Compound & Symmetry & Functional & Formation enthalpy [eV atom⁻¹] \\
\hline
BaMg2Sb2 & C2/c & PBEsol & -0.7 \\